Calculated properties

At the r2SCAN meta-GGA level, Ba6Mo5AsO24 (P-1) shows a shear modulus of elasticity of 25 GPa and a modulus of elasticity in tension of 65 GPa.